Within r²SCAN, monoclinic Tl2MgSiTeSe3 [Cm] is found to have a V/N of 29 Å³ per atom. rhombohedral RuLiC2O6 [R-3] was studied in GGA-PBEsol, where its ΔHf equals -1.4 eV atom⁻¹. Within PBE0-1/3, monoclinic C30H18 [P21/c] (external pressure of 2 GPa) is found to have a calculated minimum vertical band gap of 4.323 eV. trigonal Hf2TaV3C4 (hafnium tantalum vanadium carbide) [P-3m1] was studied in MACE-MPA-0 (machine-learned potential), where its ΔHf equals -0.4 eV atom⁻¹. Within HSE, tetragonal SrPd2CdAl intermetallic [I-4m2] (at the lattice parameters of SrPd2GaAl) is found to have an elastic modulus C33 of 136.0 GPa, an elastic modulus C44 of 25.37 GPa, a VRH Poisson's ratio of 0.406, a polycrystalline P-wave velocity of 4.114 km s⁻¹, a shear sound speed (polycrystalline) of 1.639 km s⁻¹ and a Debye temperature from elastic wave velocities of 202.3 K. PbZr2C MAX phase was studied in HSE, where its mean density of states in a window of roughly ±0.2 eV centred on EF equals 0.347 states/eV per atom. Within r²SCAN, tetragonal FePt6Ni intermetallic [P4/mmm] ((001) in-plane biaxial strain of +2%, no out-of-plane cell relaxation) is found to have a mean density of states in a window of roughly ±0.2 eV centred on EF of 1.228 states/eV per atom and a max. atomic spin moment ms of 3.671 μ_B. trigonal W3TaSe5Te3 [P3m1] was studied in r²SCAN+rVV10, where its mean density of states in a window of roughly ±0.4 eV centred on EF equals 0.453 states/eV per atom.